NH₂/NH-terminated β-Si₃N₄(0001) (6.0 NH₂ nm⁻², 6.0 NH nm⁻²), band of the rock of NH2 bonded to Si (5 modes per cell) at the reacting site before the step Ru(dmbd)(CO)3 → Ru(dmbd)(CO)2* + CO (dmbd = 2,3-dimethylbutadiene), cell covering 1.5 square nanometres
functional: GGA-PBEsol
remark: not checked against measurements; rough, from few k-points
IR intensity per cell summed over both in-plane directions: 680 km/mol

α-cristobalite SiO₂(101) surface with 4.9 single silanol groups per nm², band of the O-C stretch of CH3 bonded to O (mixed with the Hf-O stretch of O bonded to C and Hf; the highest in wavenumber of 3 such; one mode per cell) at the reacting site before the step O-Hf(OMe)3* + H2O → O-Hf(OH)(OMe)2* + MeOH (earlier: Hf(OMe)4 monomer binds at O-H and loses OMe as MeOH), cell covering 1.6 square nanometres
functional: GGA-PBEsol
remark: not checked against measurements; rough, from few k-points
IR intensity per cell summed over both in-plane directions: 150 km/mol

amorphous InGaZnO₄ surface with 6.9 OH groups per nm², band of the antisymmetric Zn-O stretch of O bonded to Al and two Zn (mixed with the skeletal bend at Al bonded to two Cl and two O; one mode per cell) at the reacting site before the step O-AlCl2* + H2O → O-AlCl(OH)* + HCl (earlier: AlCl3 monomer binds at O-H and loses Cl as HCl), cell covering 1.2 square nanometres
functional: GGA-PBEsol
remark: not checked against measurements; one small patch, and a learned potential made the glass; rough, from few k-points
IR intensity per cell summed over both in-plane directions: 190 km/mol

Ge-topped Si(001)-2×1 surface, otherwise adsorbate-free, band of the antisymmetric Si-H stretch of SiH2 bonded to two Ge (one mode per cell) at the reacting site before the step SiH2* → SiH* + H* (bridging neighbouring atoms of two dimers in one row (Ge and Ge)), cell covering 2.4 square nanometres
functional: r2SCAN+rVV10
remark: not checked against measurements
infrared intensity I_⊥ (per cell, field perpendicular to the surface plane): 36 km/mol

bare Ir(111), band of the symmetric Ir-O stretch of OH bonded to two Ir (one mode per cell) at the reacting site after the step H2O → OH* + H* (H2O dissociates at a bond to H), 1.0 nm² cell
functional: GGA-PBEsol
remark: not checked against measurements; the product may have lower forms
infrared intensity I_⊥ (per cell, field perpendicular to the surface plane): 3.5 km/mol

hydroxylated monoclinic HfO2(-111), with 2.3 terminal OH and 2.3 bridging OH per nm², band of the C-C stretch of CH3 bonded to C (mixed with the rock of CH3 bonded to C; the higher in wavenumber of 2 such; one mode per cell) at the reacting site after the step O-H* + Ru(EtCp)(dmpd) → O-Ru(EtCp)* + Hdmpd (dmpd = 2,4-dimethylpentadienyl), 1.3 nm² cell
functional: r2SCAN+rVV10
remark: not checked against measurements; the product may have lower forms
infrared intensity I_⊥ (per cell, field perpendicular to the surface plane): 1.1 km/mol

clean Co(0001), band of the up-and-down vibration of H bonded to three Co (one mode per cell) at the reacting site after the step aniline → NHPh* + H* (aniline dissociates at a bond to H), cell covering 0.8 square nanometres
functional: GGA-PBEsol
remark: not checked against measurements; the product may have lower forms
infrared intensity I_⊥ (per cell, field perpendicular to the surface plane): 0.6 km/mol

clean Mo(110), band of the antisymmetric Mo-O stretch of O bonded to three Mo (the lower in wavenumber of 2 such; one mode per cell) at the reacting site after the step OMe* → O* + CH3* (earlier: OMe is adsorbed alone), cell covering 1.1 square nanometres
functional: r2SCAN+rVV10
remark: not checked against measurements; the product may have lower forms
infrared intensity I_⊥ (per cell, field perpendicular to the surface plane): 0.0 km/mol

AlN(10-10), with one NH2 on each top Al and one H on each top N, band of the Hf-N stretch of N bonded to two C and Hf (mixed with the rock of CH3 bonded to N; 2 modes per cell) at the reacting site after the step N-H* + Hf(NMe2)4 → N-Hf(NMe2)3* + HNMe2, 0.9 nm² cell
functional: GGA-PBEsol
remark: not checked against measurements; the product may have lower forms; rough, from few k-points
IR intensity per cell summed over both in-plane directions: 300 km/mol

hydroxylated α-Al₂O₃(0001) slab bearing 15.3 bridging OH per square nanometer of surface, band of the Mo-O stretch of O bonded to Al and Mo (one mode per cell) at the reacting site after the step O-MoCl4* + H2O → O-MoCl3(OH)* + HCl (earlier: MoCl5 binds at O-H and loses Cl as HCl), cell covering 1.4 square nanometres
functional: GGA-PBEsol
remark: not checked against measurements; the product may have lower forms
infrared intensity I_⊥ (per cell, field perpendicular to the surface plane): 130 km/mol